Computed values

r2SCAN run on tetragonal ZnGa5Bi intermetallic (P4/mmm) finished: density of states at the Fermi level with spin-orbit coupling = 0.38 per eV per atom
r2SCAN run on tetragonal Mo2Rh9Pd intermetallic (P4/mmm) finished: interband ε_2 at 0.5 eV = 107, interband ε_2 at 0.75 eV = 117, interband ε_2 at 1 eV = 99, interband ε_2 at 1.25 eV = 83, interband ε_2 at 1.5 eV = 75, interband ε_2 at 2 eV = 44